compound  system  method  remark  thickness below which it is more stable than the wurtzite (P63mc) phase (at that phase's density) [nm]
free film of layered hexagonal (P63/mmc) GaN  bare, from bulk and surface energies alone  PBEsol on r²SCAN+rVV10 geometries  the same calculation in r2SCAN+rVV10 missed its lab check; rough under about 2 nm  0.83
free film of body-centred tetragonal (P42/mnm) ZnO  bare, from bulk and surface energies alone  one-shot HSE06 on r²SCAN+rVV10 orbitals and geometries  the same calculation in r2SCAN+rVV10 missed its lab check  2.0